DFT results

Task: estimate the r2SCAN meta-GGA result for CaSbO2Cl (P2_1/m, no. 11) (+2% (001) biaxial strain) (remark: without LO-TO splitting).
Answer: highest-frequency Γ mode without LO–TO splitting 652 cm-1